Calculated properties

a free-standing (111) film of 2 cation layers cut from cubic (Fm-3m) ZrO2, bare, held to its symmetry / r2SCAN+rVV10 (remark: not checked against measurements; keeps its phase only while its symmetry is held) / surface energy σ (mean of both faces): 1.23 J m-2 / relative energy ΔE referenced to monoclinic P21/c bulk: 995.2 meV per cation / E_rel with respect to the lowest minimum located for this film: 3 meV per cation / absolute value of the vacuum-level discontinuity across the film: 0.00 eV
unsupported 6-cation-layer Hf0.5Zr0.5O2 (001) slab cleaved from the tetragonal P42/nmc phase, orientation referred to a 3.6 Å × 3.6 Å × 5.2 Å cell, cation planes alternately Hf and Zr, peroxide formed by adding 1 O per 26 Å² to each face / HSE06 on r2SCAN+rVV10 geometries (remark: not checked against measurements) / surface energy σ (mean of both faces, relative to the crystal and free O2 at 0 K): 1.45 J m-2 / formation energy relative to monoclinic P21/c bulk and gas-phase O2 at 0 K: 510.2 meV per cation / energy of the uncleaved crystal above the bulk monoclinic phase (space group P21/c): 124.3 meV per cation / ΔE_rxn for bare film + O2 → surface peroxide, per O added (negative if exothermic): 0.238 eV / absolute value of the vacuum-level discontinuity across the film: 0.00 eV / change in ionization potential relative to the bare film (from the bulk VBM, averaged over both surfaces): 0.01 eV
unsupported 5-cation-layer HfO2 (-111) slab cleaved from the monoclinic P21/c phase, 3 H2O adsorbed on each surface per 44 Å² cell / r2SCAN on r2SCAN+rVV10 geometries (remark: the same calculation in r2SCAN+rVV10 missed its lab check) / surface energy σ (mean of both faces, relative to the crystal and free H2O at 0 K): -0.14 J m-2 / E_ads per H2O on the clean slab (negative if exothermic): -1.273 eV
a free-standing (210) film of 5 cation layers cut from brookite (Pbca) TiO2, indexed on a 9.2 × 5.4 × 5.1 Å cell, bare / one-shot HSE06 on r2SCAN+rVV10 orbitals and geometries (remark: not checked against measurements) / surface energy σ (mean of both faces): 0.78 J m-2